DFT results

## amorphous InGaZnO4 (cooled at 3 K/ps), H atom (neighbours Zn at 1.78 Å (which has 3 O), In at 1.93 Å (5 O), Zn at 2.16 Å (4 O); nearest O at 2.55 and 2.56 Å) at an O vacancy holding one H (charge -1; as H on metal; the missing O was bonded to 2 In, 1 Ga and 1 Zn; nearest metals Zn at 1.7 Å, Ga at 1.7 Å, In at 2.0 Å, In at 2.3 Å and Zn at 3.2 Å)
HSE06 on r²SCAN geometries results
remark: such values missed their lab check, which had only other elements; a learned potential made the glass; it may ionize in a larger cell; metals trap two of the electrons, and in HSE06 such forms are almost never as stable as charge +1
quadrupolar coupling C_Q(²H): 0.055 MHz
electric-field-gradient (EFG) asymmetry η: 0.23